Computed values

Within the Bethe-Salpeter equation (on r²SCAN's bands, from G0W0's gap), α-LiGaO2 (R-3m) (gap: G0W0) is found to have a calculated energy of the lowest optically active exciton (with Eg from G0W0) of 6.69 eV.
Cs2Sb2B2O7 (P-3m1) (gap: G0W0) was studied in the Bethe-Salpeter equation (on r²SCAN's bands, from G0W0's gap), where its calculated energy of the lowest optically active exciton (with Eg from G0W0) equals 4.49 eV.
K2GeSi3O9 (P63/m) (gap: G0W0) was studied in the Bethe-Salpeter equation (on r²SCAN's bands, from G0W0's gap), where its calculated energy of the lowest optically active exciton (with Eg from G0W0) equals 7.53 eV.
rhombohedral KH3ClF3 (R3) (gap: G0W0) was studied in the Bethe-Salpeter equation (on r²SCAN's bands, from G0W0's gap), where its calculated energy of the lowest optically active exciton (with Eg from G0W0) equals 8.06 eV.
Within the Bethe-Salpeter equation (on r²SCAN's bands, from G0W0's gap), monoclinic BaZr(AsO4)2 (C2/m) (gap: G0W0) is found to have a calculated energy of the lowest optically active exciton (with Eg from G0W0) of 6.04 eV.
Within the Bethe-Salpeter equation (on r²SCAN's bands, from G0W0's gap), NaBO2 (I-42d) (gap: G0W0) is found to have a calculated energy of the lowest optically active exciton (with Eg from G0W0) of 9.05 eV.
monoclinic sodium wolframate (Na2WO4) (C2/c) (gap: G0W0) was studied in the Bethe-Salpeter equation (on r²SCAN's bands, from G0W0's gap), where its calculated energy of the lowest optically active exciton (with Eg from G0W0) equals 4.57 eV.
Within the Bethe-Salpeter equation (on r²SCAN's bands, from G0W0's gap), tetragonal anhydrous lithium hydroxide (LiOH) (P4/nmm) is found to have a calculated energy of the lowest optically active exciton (with Eg from G0W0) of 6.74 eV.
1:2 ordered perovskite barium magnesium tantalum oxide (gap: G0W0) was studied in the Bethe-Salpeter equation (on r²SCAN's bands, from G0W0's gap), where its calculated energy of the lowest optically active exciton (with Eg from G0W0) equals 5.16 eV.
Within the Bethe-Salpeter equation (on r²SCAN's bands, from G0W0's gap), orthorhombic potassium cyanide (KCN) (Pmmn) (gap: G0W0) is found to have a calculated energy of the lowest optically active exciton (with Eg from G0W0) of 6.46 eV.
monoclinic ordered Cs0.5Li1.5S (C2/m) (gap: G0W0) was studied in the Bethe-Salpeter equation (on r²SCAN's bands, from G0W0's gap), where its calculated energy of the lowest optically active exciton (with Eg from G0W0) equals 4.81 eV.
orthorhombic Rb2ZnH4 (Pnma) was studied in the Bethe-Salpeter equation (on r²SCAN's bands, from G0W0's gap), where its calculated energy of the lowest optically active exciton (with Eg from G0W0) equals 5.86 eV.